{"compound": "amorphous oxide of In and Zn in the atomic ratio 1:1", "system": "Zn atom (neighbours O at 1.82, 1.90 and 1.93 Å; nearest metal In at 3.02 Å; 2.03 Å from the defect) at an O vacancy (charge +2; the missing O was bonded to 1 In and 2 Zn; nearest metals Zn at 2.0 Å, In at 2.1 Å, Zn at 2.4 Å, Zn at 3.4 Å and Zn at 3.4 Å)", "method": "LAK on r2SCAN geometries", "remark": "such values missed their lab check; a learned potential made the glass; includes a lasting rearrangement of the glass", "C_Q(⁶⁷Zn) [MHz]": 55.9, "asymmetry η_Q of the quadrupole coupling tensor": 0.47}
{"compound": "the gas-phase reaction Zr(OH)(OMe)3 → Zr(OH)(OMe)2 + OMe", "method": "a collision-limit estimate on ωB97M(2)//PBE0-D3(BJ)", "remark": "not checked against measurements", "log10 of an upper bound on the high-pressure rate constant in s⁻¹ at 200 °C": -33.3, "log10 of an upper bound on the high-pressure rate constant in s⁻¹ at 300 °C": -24.1, "log10 of an upper bound on the high-pressure rate constant in s⁻¹ at 400 °C": -17.7}